{"formula": "bond scission of adsorbed BHCl₂ that gives BCl₂* and H* on molybdenum (110)", "xc": "rev-vdW-DF2", "B-H bond length in the transition state (breaking bond) [Å]": 1.87, "magnitude of the TS imaginary frequency with the slab atoms held fixed [cm^-1]": 818, "transition-state net Bader charge of the adsorbate [e]": -1.01, "ΔZPE‡ (forward) [eV]": -0.12}
{"formula": "bond scission of adsorbed BH₂ that gives BH* and H* on nickel (111)", "xc": "rev-vdW-DF2", "B-H bond length in the transition state (breaking bond) [Å]": 1.54, "magnitude of the TS imaginary frequency with the slab atoms held fixed [cm^-1]": 386, "transition-state net Bader charge of the adsorbate [e]": -0.06, "ΔZPE‡ (forward) [eV]": -0.08}